Q: What does r2SCAN give for Ba1 Bi4 Fe7 K3 Mn1 O20 (Pmm2)?
A: The shear modulus is 58 GPa and the elastic modulus is 152 GPa.

Task: estimate the r2SCAN result for luzonite Ga₀.₇₅Al₀.₂₅As.
Answer: shear modulus 47 GPa and elastic modulus 116 GPa

Q: What does r²SCAN+U give for Mg1 Mo1 Na2 O4 (Pmn2₁)?
A: The shear modulus is 41 GPa and the elastic modulus is 105 GPa.

Task: estimate the r2SCAN result for Mn1 Si1 V1 (P6̄2m).
Answer: shear modulus 95 GPa and elastic modulus 234 GPa

Task: estimate the r2SCAN result for Ga1 Mn3 Zr2 (P6₃/mmc).
Answer: shear modulus 70 GPa and elastic modulus 166 GPa

Q: What does r2SCAN give for Sc3Co3GaGe2 (P-62m)?
A: The shear modulus is 72 GPa and the elastic modulus is 177 GPa.

Q: What does r²SCAN+rVV10 give for germanium disulfide (I4̄)?
A: The shear modulus is 7 GPa and the elastic modulus is 17 GPa.
In the lab, GeS2 (amorphous) shows a shear modulus of 6.06 GPa (glass, listed for glass transition range) and a Young's modulus of 20 GPa.

Q: What does r2SCAN give for Mn5Fe2S8 (P2)?
A: The shear modulus is 17 GPa and the elastic modulus is 46 GPa.